First-principles data

At the LAK on r²SCAN geometries level, a Ga atom (bonded to 5 O; 3.36 Å from the defect) at interstitial H (charge -1; as H on metal; nearest metals Zn at 1.6 Å, Zn at 2.0 Å, Zn at 2.6 Å, Ga at 3.1 Å and Ga at 3.2 Å) in low-density amorphous InGaZnO4 (5.53 g/cm³) (remark: such values missed their lab check; a learned potential made the glass; usually not the lowest form at this charge) shows a C_Q(⁷¹Ga) of 21.0 MHz. At the r²SCAN+rVV10 level, the reaction RuCp2 → C10H9Ru* + H* (by C-H scission; RuCp2 = bis(cyclopentadienyl)ruthenium) at a full inhibitor layer of ethanol (bound by EtOH → C2H5O* + ½ H2; 4.7 per nm²) on bare Cu(111) surface (1.48 nm² of surface per supercell) (remark: not checked against measurements; an unconfirmed saddle; the inhibitors move aside, over an unknown barrier) shows a transition-state energy relative to the separated reactants of 1.11 eV, a barrier height measured from the adsorbed state of 1.66 eV and an E_TS(inhibited) − E_TS(uninhibited), each at its best site of 0.89 eV. At the ωB97M-V//ωB97X-D3(BJ) level, gas-phase CH4 activation by PtCl2(CO) through oxidative addition to yield PtH(CH3)Cl2(CO) (remark: this method missed its lab check on transition metals' reaction enthalpies; a species has a lower, rearranged form) shows a ΔH_rxn at 298 K of 33.1 kJ/mol, a reaction free energy ΔG at 100 °C and 1 bar of 81.5 kJ/mol, a reaction free energy ΔG at 200 °C and 1 bar of 94.3 kJ/mol, a reaction free energy ΔG at 300 °C and 1 bar of 106.7 kJ/mol and a reaction free energy ΔG at 400 °C and 1 bar of 118.8 kJ/mol. At the HSE06 on r²SCAN+rVV10 geometries level, a free-standing rutile (P42/mnm) TiO2(100) slab with 3 cation layers (nothing adsorbed on either face) (remark: not checked against measurements; the k-mesh can miss a band edge) shows an ionisation energy (mean of both faces) of 8.88 eV, an electron affinity χ (two-surface average) of 5.11 eV and a theoretical energy band gap (counting any surface states) of 3.8 eV.